Simulation summary

| crystal | symmetry | functional | atomic volume [A^3/atom] |
|---|---|---|---|
| Zr<sub>2</sub>Si<sub>3</sub>CGe<sub>4</sub> | R3m, #160 | PET-MAD-S 1.6 (machine-learned potential) | 18 |